When a surface Hf atom (bonded to 6 O, and to O of the adsorbate; 1.1 Å below the adsorbate-free surface's top heavy atom) beside intact adsorbed hexafluoroacetylacetone (enol) on clean m-HfO2(001) (adsorbed at an areal density of 0.95/nm²) is calculated with PBEsol ΔSCF on r2SCAN+rVV10 geometries (remark: its lab check passed, but had no case like this; the surface is metastable, as it has a lower form; at best metastable, as a reacted form is lower; a bond of the surface opens; less sure for a transition metal in a compound), the EB(Hf 4f7/2) − EB(substrate Hf 4f7/2) is 0.14 eV.